Computed values

TlSe-type TlInTe2 by r2SCAN+rVV10 => elastic shear modulus 16 GPa, tensile modulus 40 GPa
Sc3AlO6 in R-3 by DFT-r2SCAN => elastic shear modulus 95 GPa, tensile modulus 246 GPa
Mn3Al2Ge in Cmmm by DFT-r2SCAN => elastic shear modulus 78 GPa, tensile modulus 188 GPa
K2PbF4 in Pbam by DFT-r2SCAN => elastic shear modulus 14 GPa, tensile modulus 36 GPa
K3O(NO2) in I4cm by DFT-r2SCAN => elastic shear modulus 13 GPa, tensile modulus 33 GPa
CoPS in P213 by r2SCAN+rVV10 => elastic shear modulus 142 GPa, tensile modulus 331 GPa
brizziite (NaSbO3) by r2SCAN+rVV10 => elastic shear modulus 44 GPa, tensile modulus 113 GPa
HfZrC in Imma by DFT-PBEsol => elastic shear modulus 80 GPa, tensile modulus 202 GPa
RbTlO2 in R-3m by DFT-r2SCAN => elastic shear modulus 29 GPa, tensile modulus 77 GPa
SnGe2O6 in C2/c by DFT-r2SCAN => elastic shear modulus 50 GPa, tensile modulus 124 GPa
YNi2In in Pmma by revTPSS => elastic shear modulus 53 GPa, tensile modulus 135 GPa
Ga2Ti5N3 in R-3m by DFT-r2SCAN => elastic shear modulus 123 GPa, tensile modulus 301 GPa
ZrTiMo in Imma by DFT-r2SCAN => elastic shear modulus 37 GPa, tensile modulus 101 GPa
Ba6N3H2Br in C2/m by DFT-r2SCAN => elastic shear modulus 17 GPa, tensile modulus 44 GPa
beta-Mg2Si by DFT-r2SCAN => elastic shear modulus 51 GPa, tensile modulus 119 GPa; vs experiment: shear modulus = 47.6 GPa (Voigt average from measured stiffnesses), Young's modulus = 120 GPa (antifluorite)
Ni2FeO2(BO3) ludwigite by r2SCAN+U => elastic shear modulus 83 GPa, tensile modulus 218 GPa
HoFeO3 in Pnma by DFT-r2SCAN => elastic shear modulus 90 GPa, tensile modulus 234 GPa
LiSrAsO4 in P61 by DFT-r2SCAN => elastic shear modulus 38 GPa, tensile modulus 96 GPa
TiNb2C2 in C2/m by DFT-r2SCAN => elastic shear modulus 112 GPa, tensile modulus 285 GPa
Hf5Ge3 in P63/mcm by DFT-PBEsol => elastic shear modulus 81 GPa, tensile modulus 204 GPa
AgWO4 in P-1 by r2SCAN+U => elastic shear modulus 40 GPa, tensile modulus 105 GPa
Ce2PbH2 in I4/mmm by DFT-r2SCAN => elastic shear modulus 28 GPa, tensile modulus 71 GPa
GePN3 in Cc by DFT-r2SCAN => elastic shear modulus 93 GPa, tensile modulus 221 GPa
BaI2·2H2O in C2/c by DFT-r2SCAN => elastic shear modulus 11 GPa, tensile modulus 28 GPa